Calculated properties

DFT-LDA predicts that a neutral Bi-on-Sb antisite in a sheet of BiSbTe3 (20-atom cell, from the pure elements) (remark: doubtful: it includes the strain energy of another functional's geometry) has an energy of formation of -0.2 eV. DFT (r2SCAN) gives Si_i^0 in Pt2ThSi2 (P4/nmm) (30-atom supercell, elemental reference states) an energy of formation of 3.5 eV.